DFT results

| formula | space group | system | functional | remark | ionization potential [eV] |
|---|---|---|---|---|---|
| tantala | Pmmn | (010) surface plane, 13.1 Å film | PBEsol | - | 5.5 |
| indium monosulfide | P63/mmc | two-dimensional structure, 1 layer | PBE+D3 | - | 6.3 |
| ordered Hf0.5Zr0.5S2 | P2/m | two-dimensional structure, 3 layers | vdW-DF-cx | - | 6.3 |
| SbAsO4 | - | substitutional Cl impurity at the O site (site 3 of 3) in a sheet, 1 in 16 | HSE06@PBE | doubtful | 6.1 |
| hafnium diselenide | P21/c | (001) surface plane, 6.6 Å film | HSE06@PBE | - | 6.6 |
| PbSb2O6-type SrSb2O6 | P-31m | (11-20) surface, 8.1 Å film | PBE | - | 7.1 |
| ordered W0.25Mo0.75O3 | Amm2 | two-dimensional structure, 1 layer | r2SCAN+rVV10 | doubtful | 8.4 |
| boron nitride | P-6m2 | two-dimensional structure, 3 layers | LDA | - | 6.0 |